First-principles data

According to TPSSh, a neutral Pb interstitial (Pbᵢ) in Pb₃SSe₂ (P-1, no. 2) (24-atom cell) has a theoretical maximum bandgap in the neighbourhood of the Fermi energy of 0.343 eV and a theoretical ε(lowest unoccupied) − ε(highest occupied) of 0.343 eV. According to HSE06, Ag₃Cd₂Pd₃ (Fmmm, no. 69) (remark: doubtful: it includes the strain energy of another functional's geometry) has a formation energy per atom of -0.32 eV atom⁻¹. At the r2SCAN+SOC level, Br₆K₂Os (Fm-3m, no. 225) shows a density of states within about 0.4 eV of the Fermi energy of 0.299 states/eV per atom, a largest local magnetic moment (spin contribution) of 1.341 Bohr magnetons and a highest atom-resolved orbital moment m_L in absolute value of 0.415 Bohr magnetons. At the r²SCAN level, a neutral Ag interstitial (Agᵢ) in AgCl₆KRu (P312, no. 149) (27-atom cell) shows a maximum host-atom displacement of 0.397 angstrom. According to MS-PBEl, a neutral Ti-on-Sr antisite (TiSr) (site 2 of 2) in O₉Sr₃Ta₂Ti (P-3m1, no. 164) (45-atom cell, from the pure elements) (remark: doubtful: it includes the strain energy of another functional's geometry) has an energy of formation of 3.76 eV. At the HISS level, MgPbSSe(11-20) (P-6m2, no. 187) (6.0 Å film) shows a theoretical bandgap energy of 1.32 eV. According to HSE06, S₃Sc₂(10-10) (R-3c, no. 167) (7.4 Å film) has a theoretical bandgap energy of 2.75 eV. Experimentally, bulk S3Sc2 (Fddd) has a band gap of 2.8 eV. At the HSEsol level, a sheet of ZrPtSe2Te2 (Cm) (1 layer) (remark: doubtful) shows an electron affinity χ of 4.60 eV. According to r2SCAN+D3(BJ), a neutral Cr vacancy in CrTe2I (C2/m) (24-atom cell) (remark: doubtful) has a total magnetic moment per cell of 12 Bohr magnetons and a largest local magnetic moment (spin contribution) of 3.282 Bohr magnetons. At the HISS level, O₄SbSc(001) (P2₁/c, no. 14) (10.5 Å film) shows an ionisation energy of 8.63 eV. At the r²SCAN level, Ru₂WZn(110) (P4/mmm, no. 123) (6.5 Å film) shows a vacuum work function of 4.91 eV. At the PBEsol level, In₄MgPt (I4/mcm, no. 140) shows a lowest zone-center optical phonon frequency (negative if imaginary) of 58.40 cm^-1. At the r²SCAN level, BaMg₅Pt₂ (Immm, no. 71) shows an average volume per atom of 23.6 A^3/atom. According to r²SCAN, a neutral N vacancy (VN) (site 2 of 4) in N₆NbTi₄Zr (P2/m, no. 10) (24-atom cell) has a density of states within about 0.4 eV of the Fermi energy of 0.442 states/eV per atom. At the PBEsol+DMFT level, Pt8In15Fe (F-43m) shows a maximum dynamically screened moment of a d shell in the paramagnetic state of 2.758 Bohr magnetons and a largest instantaneous d-shell magnetic moment of 2.901 Bohr magnetons. According to HSE06, GaAlAsSb (P-4m2) has a theoretical maximum bandgap in the neighbourhood of the Fermi energy of 1.191 eV and a theoretical ε(lowest unoccupied) − ε(highest occupied) of 1.191 eV. According to PBEsol, ordered Hf₀.₅Zr₀.₅Si (P4/mmm, no. 123) has a density of states within about 0.2 eV of the Fermi energy of 0.239 states/eV per atom and an average Fermi velocity of 3.850 10⁵ m/s. According to PBEsol, a Ni-for-Al substitution (NiAl) in monoclinic AlNbO₄ (C2/m, no. 12) (1 in 6) has a total magnetic moment per cell of 1 Bohr magnetons and a largest local magnetic moment (spin contribution) of 0.744 Bohr magnetons. According to PBEsol, Al substituting for Si in hexagonal WSi2 (P6222) (1 in 18) has a substitution energy E_sub of -0.19 eV. According to r²SCAN, AsBiHg (P3m1, no. 156) has an average volume per atom of 29.3 A^3/atom. At the r2SCAN+rVV10 level, BiMnO₄(110) (I4₁/amd, no. 141) (7.7 Å film) shows a vacuum work function of 6.02 eV. According to WC, In₃PSb₂(010) (Cm, no. 8) (6.7 Å film) has an ionisation energy of 4.62 eV. At the PBEsol level, AsFeK (P4/nmm, no. 129) shows an average volume per atom of 25.4 A^3/atom. At the PBEsol level, a Sb-for-Hg substitution (SbHg) in Cu₂HgSe₂SiTe₂ (Fmm2, no. 42) (1 in 4) shows a density of states within about 0.4 eV of the Fermi energy of 0.131 states/eV per atom.